Task: estimate the r²SCAN result for SrAl2Si2 (space group P63/mmc).
Answer: partial DOS of Sr 4d states at EF per eV and Sr atom 0.092, partial DOS of Al 3p states at EF per eV and Al atom 0.032 and partial DOS of Si 3p states at EF per eV and Si atom 0.16

Q: What does r²SCAN give for tetragonal CrPd6Au2 (space group P42/mnm)?
A: The partial DOS of Cr 3d states at EF per eV and Cr atom is 1.82, the partial DOS of Pd 4d states at EF per eV and Pd atom is 1.09 and the partial DOS of Au 5d states at EF per eV and Au atom is 0.27.